C10H4N2S2 [P-1, No. 2], -1% biaxial strain in the (010) plane by DD-r2SCANH -> computed Eg^dir 4.037 eV
In5B2P5As2 [Imm2] by AK13 -> computed E_gap 0.4 eV
KMnVF6 [P312, No. 149], -3% biaxial strain in the (0001) plane by HLE16 -> maximum spin magnetic moment on a single atom 4.727 μB
Ti4Co8Sn3Si [R-3m, No. 166], on the lattice of Mn4Co8Sn3Si by GGA-PBEsol (remark: doubtful: the average over energy may be far from the value at the Fermi level itself, and can even change the other way) -> spin polarization around the Fermi energy -11.08 %
La2MoWN6 [R3, No. 146] by HSE06 -> computed Eg^dir 2.281 eV, median photon energy of the optical transitions 4.692 eV
VMo2Si3C6 [P3m1], +1% uniaxial strain along [1-100] by GGA-PBEsol -> computed E_gap 0.0 eV
HfSe [P63/mmc, No. 194] by MACE-MPA-0 (machine-learned potential) -> E_f -1.1 eV/atom
SnGe3S4 [Pmmm], at 1.5 GPa by r²SCAN -> mean density of states in a window of roughly ±0.2 eV centred on EF 0.026 states/eV per atom